compound & symmetry & system & method & remark & E$_{form}$ [eV] \\
\hline
AlSeO$_{4}$F & P$\bar{1}$ & neutral Vac$_\text{F}$, relative to the pure elements, supercell of 28 atoms & r²SCAN+D3(BJ)-ATM & doubtful: the cell, or its vacuum, may be too small for this result & 5.88 \\